L12 Rh3V, Sn(V) center, 1 out of 8; r2SCAN; substitution energy: 0.4 eV
AlB2-type B2Hf (space group P6/mmm), Ir(Hf) center, 1 out of 8; HSE06 (remark: doubtful: it includes the strain energy of another functional's geometry); substitution energy: 5.4 eV
delafossite YCuO2 (space group R-3m), Ta substituting for Y, 1 in 7; SevenNet-0 (machine-learned potential); substitution energy: 1.7 eV
CdP2 (space group Pna21), Br substituting for P (site 2 of 2), 1 in 16; PET-OMat-S (machine-learned potential); substitution energy: 0.3 eV
ordered AgIn0.5Ga0.5SeTe (space group C2), Br(Se) center, 1 out of 8; mBEEF (remark: doubtful: it includes the strain energy of another functional's geometry); substitution energy: 0.5 eV
CGaTi2 MAX phase (space group P63/mmc), Cl(C) center, 1 out of 8; r2SCAN+SOC (remark: doubtful); substitution energy: 1.7 eV
GePdTi (space group P-62m), Cd(Ge) center (next to 6 Pd and 3 Ti), 1 out of 9; r2SCAN; substitution energy: 1.8 eV
CaGa3Zn2 (space group P6/mmm), In(Zn) center, 1 out of 12; r2SCAN; substitution energy: 0.7 eV
Au (space group Fm-3m), Nb substituting for Au, 1 in 27; AM05 (remark: doubtful: it includes the strain energy of another functional's geometry); substitution energy: 0.5 eV
Ag2CO3 (space group P21/m), Sn(Ag) center, 1 out of 12; WC (remark: doubtful: it includes the strain energy of another functional's geometry); substitution energy: -0.7 eV
Sb2SnTe4 (space group R-3m), Tl(Sn) center, 1 out of 4; r2SCAN+rVV10; substitution energy: 0.0 eV
Cr3Si-type Nb3Rh, Zr(Nb) center, 1 out of 24; PET-MAD-S 1.6 (machine-learned potential); substitution energy: 0.1 eV
ordered ZnS0.25Se0.5Te0.25 (space group Amm2), In(Zn) center (next to 2 Se and 2 Te), 1 out of 16; r2SCAN+D3(BJ)-ATM+SOC (remark: doubtful: it includes the strain energy of another functional's geometry); substitution energy: 1.8 eV
Hf5Se4 (space group I4/m), I(Se) center, 1 out of 12; PET-OMat-S (machine-learned potential); substitution energy: 1.8 eV
Y6RhZn5 (space group C2/m), Ga substituting for Zn (next to 8 Y and 6 Zn), 1 in 15; r2SCAN; substitution energy: -0.6 eV
wolframite-type MgWO4 (space group P2/c), Ag substituting for Mg, 1 in 4; r2SCAN; substitution energy: 6.9 eV